PBE0-D3(BJ) run on gas-phase reaction [Al(SH)3]2 → 2 Al(SH)3 (remark: not checked against measurements) finished: enthalpy change of dissociation at 298 K = 154.3 kJ/mol, reaction entropy change at 298 K, 1 bar = 182 J/(mol K)